Task: estimate the r2SCAN result for an In atom (bonded to 5 O; 3.10 Å from the defect) at an O vacancy (charge +2; the missing O was bonded to 2 In, 1 Ga and 1 Zn; nearest metals Zn at 2.3 Å, In at 2.5 Å, In at 2.7 Å, Ga at 2.9 Å and In at 3.1 Å) in In-Ga-Zn oxide (amorphous, 3:1:1 metal atomic ratio) (remark: not checked against measurements; a learned potential made the glass; without the cell's charged background, about 0.2 eV higher per unit of positive charge; with the core hole its sign may differ).
Answer: initial-state In 1s binding energy relative to the average for indium in the defect-free film 0.53 eV and initial-state contribution to the In 1s binding energy shift, referenced to the same atom with no defect present 0.07 eV

Q: What does r²SCAN ΔSCF give for a nearest-neighbor Na_Ca–Y_Ca pair in cubic calcium fluoride (charge 0, atom: F with 1 Y at 2.23 Å, 2 Ca at 2.36 to 2.37 Å and 1 Na at 2.52 Å, 2.2 Å from the defect) (remark: such values missed their lab check, which had only other elements)?
A: The F 1s core-level shift relative to the perfect crystal is 0.20 eV, the initial-state contribution to the F 1s core-level shift relative to the perfect crystal is 0.23 eV and the core-hole screening component of the fluorine 1s XPS chemical shift vs. the defect-free crystal is -0.03 eV.

Task: estimate the r²SCAN+rVV10 result for the reaction H2(g) + Cl* → H* + HCl(g) (exchange with a surface group; the molecule's H atom bonds to the surface group's Cl atom, and the rest of the molecule stays on the surface) at a surface In atom on otherwise clean InAs(110) surface (H adsorbed on a neighbouring As atom, 1.57 nm² slab cell).
Answer: R(H-Cl) in the transition-state geometry, new bond 1.65 Å, d(H–H) at the TS (bond cleaved) 0.92 Å, TS bond length of the In–Cl bond that is cleaved 3.34 Å and lower bound on the imaginary frequency of the transition state 415 cm^-1

Q: What does rev-vdW-DF2 give for the band of the scissor of GeH2 bonded to Ge (mixed with the scissor of GeH2 bonded to two Ge; one mode per cell) at the reacting site after the step Ge2H6(g) → Ge2H5* + H* (at neighbouring atoms of two dimers in one row (bare Si and bare Ge)) on clean (2 × 1) Si(001) surface (lateral cell size 2.4 nm²) (remark: the product may have lower forms)?
A: The harmonic wavenumber is 800 cm^-1.

Task: estimate the optB88-vdW//rev-vdW-DF2 result for SiH3 adsorbed on Ru/Si-terminated CsCl-type RuSi(110) precovered with 8.2 CH3 per nm² (0.97 nm² cell) (remark: the same calculation in rev-vdW-DF2 missed its lab check on clean surfaces; the surface itself rearranges; the layer rearranges into a higher form than its reference, and a lower one may exist).
Answer: E_f (vs. SiH4(g), H2(g)) -0.42 eV and adsorption energy relative to that on the clean surface (positive = destabilized) 0.78 eV

Task: estimate the r2SCAN result for an intact Si-N bond near the Si3N4/Si interface on the (001) face (1.8 Å into the amorphous Si3N4 from interface 1, total charge 0, reaction: among the atoms of Si-N + H2O, a step that breaks Si-N and O-H and forms Si-O and N-H) (remark: one path at one site in one model; a more direct path may be much lower; not checked against measurements).
Answer: ETS − E(site⁰) − E(H2O, gas) 1.50 eV

Task: estimate the HSE06 + one-dimensional multiphonon theory result for a nearest-neighbor Si_Al–H_i pair in alpha-aluminium oxide [R-3c, rhombohedral] (spin-polarized, total moment 1 μB at charge state +1 and 0 μB at charge state 0, not the lowest-energy structure but a metastable one at charge state 0) (remark: one charge is never the lowest (negative U); other routes probably dominate; such values missed their lab check badly, and real capture can be far faster).
Answer: direct MPE electron capture cross section at room temperature (initial charge +1) 9.8e-15 cm², direct MPE electron capture cross section at 150 K (initial charge +1) 1.1e-14 cm², direct MPE electron capture cross section at 450 K (initial charge +1) 1.3e-14 cm², electron trapping coefficient at room temperature via direct multiphonon emission, trap charge state +1 prior to capture 1.8e-07 cm³/s, Ea of the electron capture cross section around 300 K, defect initially in charge state +1 0.01 eV and direct MPE hole capture cross section at room temperature (initial charge 0) 8e-23 cm²

Task: estimate the HSE06-D3//r²SCAN+rVV10 result for SiHCl3 adsorbed at the bare (110) facet of InP (coverage 0.68 per nm², reacted: split into SiHCl2 (on P) and Cl (on In), 1 Si-Cl bond opened) (remark: the same calculation in r2SCAN+rVV10 missed its lab check; other products may be lower).
Answer: adsorption energy of the reacted state relative to the gas-phase molecule (negative if exothermic) -1.71 eV

Q: What does r²SCAN molecular dynamics give for one impact of a neutral 35 eV Ar atom on bare (0001) surface of β-Si3N4 in a reconstructed form (along the surface normal, aimed 0.1 Å off the outermost atom (N), line of flight 0.10 Å from N at the top and 1.47 Å from Si 0.6 Å down from the top, substrate at 0 K, depths positive below the host's highest atom, negative above) (remark: one trajectory, not a mean)?
A: The slab kinetic energy at 296.4 fs is 3.95 eV.

Q: What does transition-state theory on RPBE with r²SCAN+rVV10's prefactor give for a single Mo adatom on the Al(111) surface alloy with 25 at.% Mg in the outermost layer (remark: not checked against measurements; the adatom is metastable, as it's lower once it enters or rearranges the surface; functionals disagree on its spin; the added element's arrangement is assumed; the prefactor is assumed, and may be tenfold off)?
A: The exchange rate per path with a surface atom at 25 °C is 2e+06 s⁻¹, the exchange rate per path with a surface atom at 100 °C is 3.5e+07 s⁻¹, the exchange rate per path with a surface atom at 250 °C is 9.1e+08 s⁻¹ and the exchange rate per path with a surface atom at 400 °C is 5.5e+09 s⁻¹.

Task: estimate the B3LYP-D4/C-PCM result for the first transition state in the aqueous cleavage of the Si-H bond of Si(SiH3)3-H (a cluster model of silicon) by HF (6 further explicit waters, etchant at 1 mol/L, associative path; at this point: Si-F forms and 2 H transfers).
Answer: length of the Si–H bond to the leaving group 1.498 Å, imaginary frequency magnitude 541 cm^-1, silicon–fluorine separation along the forming bond 1.921 Å and entering group–reaction centre–leaving group angle 85 degrees

Q: What does DD-PBE0 on HSE06 geometries give for Ga on Sn's site next to Ta on Sn's site in rutile SnO2 [P42/mnm] (charge +1, spin 1/2, about Cs symmetry, nucleus: O with 1 Ga at 2.16 Å and 2 Sn at 2.19 to 2.21 Å, with the most spin)?
A: The ¹⁷O Fermi contact term is -52.4 MHz, the axial component of the ¹⁷O hyperfine tensor, (A∥ − A_iso)/2 is -132 MHz, the e²qQ/h for ¹⁷O is -13.3 MHz and the ∫(ρ↑ − ρ↓) dV over the atom's Voronoi cell is 0.901 electrons.

Task: estimate the r²SCAN molecular dynamics result for the Ga primary knock-on atom (PKA) in GaSb (gallium antimonide) [F-43m, cubic] (PKA coordinated by 4 Sb, 144-atom supercell, 0 K, recoil direction [-1 -0.72 0.65], 11° from the direction to a bonded neighbor, impact parameter 0.5 Å with the Sb atom 2.6 Å ahead, single trajectory, PKA energy 15.7 eV) (remark: the pseudopotentials are a few % off in the closest collision).
Answer: PKA kinetic energy at t = 6.44 fs 14.64 eV, PKA kinetic energy at t = 8.21 fs 13.81 eV, PKA kinetic energy at t = 11.93 fs 10.95 eV, PKA kinetic energy at t = 19.01 fs 3.24 eV, PKA kinetic energy at t = 28.6 fs 1.92 eV and PKA kinetic energy at t = 40 fs 2.78 eV

Task: estimate the r²SCAN on HSE06 geometries result for a nearest-neighbor P_N–P_N pair in wurtzite gallium(III) nitride (charge +1, spin 1/2, about Cs symmetry, nucleus: Ga with 4 N at 1.93 to 1.95 Å, 5.04 Å from the atom with the most spin, mean of 2 alike) (remark: this charge is never the stable one; the isotropic part lacks core polarization; in a test radical the isotropic part was over 25% off the all-electron value).
Answer: isotropic hyperfine parameter a(⁶⁹Ga) 4.62 MHz and axial hyperfine coupling constant b of ⁶⁹Ga (with A∥ = a + 2b) 3.09 MHz

Q: What does r²SCAN ΔSCF on r²SCAN+rVV10 geometries give for a surface Ga atom (bonded to 3 O, and to N of the adsorbate; 0.2 Å below the adsorbate-free surface's top heavy atom) beside reacted trisilylamine (split into H8NSi3 (on Ga and O) and H (on Ga)) on bare β-Ga2O3 (010) surface (surface coverage 0.73 nm⁻²) (remark: its lab check passed, but had no case like this; the surface is metastable, as it has a lower form; its calibration, in a metal, may not carry over; other products may be lower)?
A: The Ga 2p3/2 core-level binding energy (CLBE, from the surface's pre-adsorption vacuum level, aligned to one measured peak) is 1123.19 eV.

Task: estimate the rev-vdW-DF2 result for the band of the Al-O stretch of OH bonded to Al, Ga and In (mixed with the Ga-O stretch of O bonded to Al, Ga and In; 2 modes per cell) at the reacting site after the step O-H* + O-AlMe2* → (O)2AlMe* + CH4 (earlier: AlMe3 monomer binds at O-H and loses Me as CH4) on a-InGaZnO4 terminated by OH at an areal density of 6.9 nm⁻² (lateral cell size 1.2 nm²) (remark: not checked against measurements; one small patch, and a learned potential made the glass; the product may have lower forms).
Answer: IR band intensity per simulation cell (electric field along the surface normal) 5.8 km/mol

Q: What does r²SCAN on HSE06 geometries give for Sn on Ga's site next to a vacancy of Ga in zinc-blende GaAs [F-43m] (charge 0, spin 1, about Cs symmetry, nucleus: Ga with 4 As at 2.44 to 2.47 Å, 2.44 Å from the atom with the most spin) (remark: probably depends on the cell's size)?
A: The ∫(ρ↑ − ρ↓) dV over the atom's Voronoi cell is 0.007 electrons.

Task: estimate the transition-state theory on r²SCAN+rVV10 result for a single Co adatom on the Ru(0001) surface alloy with 25 at.% Ti in the outermost layer (remark: not checked against measurements; the added element's arrangement is assumed).
Answer: single-path hopping rate in the most favorable direction at 25 °C 46 s⁻¹, single-path hopping rate in the most favorable direction at 100 °C 7200 s⁻¹, single-path hopping rate in the most favorable direction at 250 °C 2.3e+06 s⁻¹ and single-path hopping rate in the most favorable direction at 400 °C 5.5e+07 s⁻¹

Task: estimate the r²SCAN+rVV10 result for one Ne atom in Zr2Al2O7 in non-crystalline form (at one cell's bottleneck, in a ring of 2 Al, 3 Zr and 5 O atoms, centred 1.5 Å from the nearest atom of the undisturbed glass, closest contact Ne to O 2.22 Å) (remark: not checked against measurements; a learned potential made the glass; bonds of the glass change).
Answer: permeation energy barrier ΔE_perm (top of the easiest pathway through the glass, with the free gas as zero) 3.30 eV, activation energy for diffusion, from the most stable site to the top of the easiest path through the glass 2.41 eV and ZPE-corrected minus uncorrected permeation barrier 0.04 eV

Q: What does HSE06 give for the Ge_La defect in hexagonal lanthanum(III) oxide (M_tot = 0 μ_B at q = -1, M_tot = 1 μ_B at q = -2) (remark: one charge is never the lowest (negative U); from an extrapolated curve; such values missed their lab check)?
A: The relaxation energy in charge state -2, from the equilibrium geometry of charge state -1 is 2.02 eV.

Task: estimate the RPBE result for Sn at the coincidence boundary between Cu (001) and TiN (001) (areal solute density 1/0.83 nm⁻², commensurate 13:9 surface cells, θ = 33.7°, ε(TiN) = 1.5%, 1.5%) (remark: the same calculation in r2SCAN missed its lab check; an idealized interface, with no sites tried inside the TiN).
Answer: Δ(2γ_int) per solute atom in the Rice-Wang model, solute on the Cu fracture surface (negative = embrittling) -0.56 eV

Task: estimate the r²SCAN+rVV10 result for the reaction Si-N + HBr → Si-Br + H-N of one molecule with one Si-N bond in Hf2Si2O5N2 in non-crystalline form (for a single 1.78 Å bond selected for its low transition-state energy, attacked Si coordinated by 2 O and 2 N, leaving N by 1 Si and 3 Hf at 98°, 112° and 136° to that bond) (remark: a learned potential made the glass; other bonds change too).
Answer: ΔE_ZPE (free gas + empty glass → pre-reactive complex) 0.06 eV and zero-point vibrational energy correction to the reaction energy (isolated molecule and bare glass as reactants) 0.15 eV

Task: estimate the HSE06 ΔSCF on r²SCAN+rVV10 geometries result for an F atom (bonded to C, and to Ti of the surface) of intact adsorbed hexafluoroacetylacetone (enol) on bare anatase TiO2(101) (coverage 0.86 per nm²) (remark: its lab check passed, but had no case like this; at best metastable, as a reacted form is lower).
Answer: F 1s core-level binding energy (CLBE, from the surface's pre-adsorption vacuum level, aligned to one measured peak) 692.93 eV

Task: estimate the RPBE//r²SCAN+rVV10 result for the ligand transfer F* + BCl3 → Cl* + BFCl2, which hands Cl to a top Zr atom (originally bonded to 5 F and 3 O; already with 1 Cl in place of as many F) on fluorinated monoclinic ZrO2(-111), with 18.0 F per nm² (1.33 nm² cell) (remark: not checked against measurements; the starting surface has a lower form; the surface is metastable, as it has a lower form).
Answer: ΔE_ads before reaction (negative if bound) 0.31 eV and overall reaction energy for the lowest-energy surface structure found, separated reactants to separated products 0.23 eV

Q: What does rev-vdW-DF2 give for the reaction CCCO* → C2* + CO* on Rh(100) (remark: this method missed its lab check)?
A: The ETS − EIS, with the adsorbed reactant as initial state is 0.63 eV.

Q: What does ωB97M-V/SMD//B3LYP-D4 with 12 explicit outer waters plus a DLPNO-CCSD(T) correction found without them give for the reaction [Ir(H2O)6]³⁺ + CH2N5⁻ ⇌ [Ir(CH3N5)(OH)(H2O)4]²⁺ + H2O in aqueous solution (ligand, in any protonation state: 5-aminotetrazolate) (remark: the same calculation in ωB97M-V/SMD missed its lab check; the method's mean absolute error on like measurements is 2.3 log units; a structure keeps a stray imaginary mode)?
A: The base-10 logarithm of the binding constant K at 25 °C is 11.2.

Q: What does r2SCAN give for an In atom (bonded to 5 O; 3.61 Å from the defect) at an O vacancy holding one H (charge +1; as H on metal; the missing O was bonded to 2 Ga; nearest metals Ga at 1.8 Å, Ga at 2.4 Å, Zn at 2.7 Å, Ga at 2.9 Å and Zn at 3.0 Å) in In-Ga-Zn oxide (amorphous, 1:4:1 metal atomic ratio) (remark: not checked against measurements; a learned potential made the glass; without the cell's charged background, about 0.2 eV higher per unit of positive charge; with the core hole its sign may differ)?
A: The initial-state In 1s binding energy relative to the average for indium in the defect-free film is -0.37 eV and the initial-state contribution to the In 1s binding energy shift, referenced to the same atom with no defect present is 0.08 eV.

Task: estimate the B3LYP-D4/C-PCM result for the first intermediate in the aqueous cleavage of the B-O bond of B(OH)2-OSi(OH)3 (a cluster model of borosilicate glass) by acid hydrolysis with H3O⁺ (4 further explicit waters, etchant at 1 mol/L, associative path; at this point: adduct).
Answer: length of the B–O bond to the leaving group 1.437 Å

Task: estimate the r²SCAN-D4//ωB97X-D3(BJ) result for the reactant complex of the gas-phase oxidative addition Ru(cod)(CO)2 + CH3CH2I → Ru(C2H5)(cod)I(CO)2 (singlet; cod: 1,5-cyclooctadiene) (remark: not checked against measurements).
Answer: enthalpy at 298 K with respect to the infinitely separated reactants -60.2 kJ mol⁻¹

Task: estimate the HSE06 result for the Ce_Hf defect in HfZrO4 (HZO) [P21, monoclinic] (atomically ordered alloy) (remark: not checked against measurements).
Answer: emission linewidth at room temperature for hole capture by the -1 charge state 0.68 eV

Task: estimate the r²SCAN molecular dynamics result for a recoiling W atom in WSe2 (2H polytype, bonded to 6 Se, 150-atom cell at 0 K, at r2SCAN+rVV10's lattice, kicked along [-0.32 1 -0.68 -0.47], 16° from pointing at a bonded neighbour, on a line that passes 0.7 Å from the Se atom 2.4 Å ahead, one trajectory after a recoil of 29.7 eV).
Answer: potential energy increase ΔU with respect to the ideal lattice after 1062.24 fs 13.62 eV and potential energy increase ΔU with respect to the ideal lattice after 1587.24 fs 12.10 eV

Task: estimate the ωB97M-V//ωB97X-D3(BJ) result for gaseous Cr(CO)4(NMe3) (name: tetracarbonyl(trimethylamine)chromium).
Answer: Cr 3d character of the excess-electron orbital in the relaxed anion 40 %, C 2p character of the excess-electron orbital in the relaxed anion 33 %, O 2p character of the excess-electron orbital in the relaxed anion 14 %, C 2s character of the excess-electron orbital in the relaxed anion 4 %, residual weight of the relaxed anion's extra-electron orbital after projecting out the occupied free-atom shells 6 % and root-mean-square radius of the excess electron's orbital at the optimized anion geometry 1.9 Å